Simulation summary

rhombohedral Y2NiZnO6 (11-20) (R-3), d_slab = 5.4 Å | DFT (r2SCAN) | calculated Eg^dir 0.690 eV
tetragonal GaAl4P2As3 (I-4m2) | DFT (PBEsol) | direction-averaged hole mass mh (harmonic mean) 0.249 mₑ | G_VRH 42.90 GPa | aggregate Young's modulus Y (VRH) 108.6 GPa | stiffness matrix element C11 143.3 GPa | stiffness matrix element C12 31.04 GPa